DFT results

optB88-vdW gives a Ca-for-Sr substitution (Ca_Sr) (14-fold site) in orthorhombic Sr3Pd (Cmcm) (1 in every 18 substituted) (remark: doubtful: it includes the strain energy of another functional's geometry) a substitution energy of -0.01 eV.
DFT (r2SCAN) predicts that a P-for-O substitution (P_O) (2-fold site) in orthorhombic MgVO3 (Cmcm) (1 in every 18 substituted) has a net spin moment of the cell of 5 μB and a largest spin moment on one atom of 0.805 μB.
M06-2X predicts that Mo substituting for Ti in Mg2TiO4 (P4122) (1 in 4) (remark: doubtful) has a calculated widest gap near the Fermi level of 5.657 eV.
DFT (r2SCAN) predicts that a neutral Y vacancy (V_Y) in tetragonal YTaAl (P4/nmm) (24-atom supercell) has a density of states within about 0.4 eV of the Fermi level of 0.813 states/eV per atom.
DFT (r2SCAN) predicts that a (100)-oriented film of Ir4Al (≈9-Å-thick layer, film plane {310} in the underlying cubic frame) has a work function of 4.84 eV.
hybrid DFT (HSE06) gives trigonal In7GaP5As3 (P3m1) a calculated widest gap near the Fermi level of 0.867 eV and a calculated gap between filled and empty levels of 0.867 eV.
revTPSS gives a (0 1 0)-oriented surface of monoclinic MgBe2Se3 (Cc) (11.5 Å thick film) an electron affinity of 2.95 eV.
r2SCAN+SOC gives an Ag-for-Cu substitution (Ag_Cu) in hexagonal La3CuSnS7 (P63) (1 in every 4 substituted) (remark: doubtful: it includes the strain energy of another functional's geometry) a substitution energy of 0.44 eV.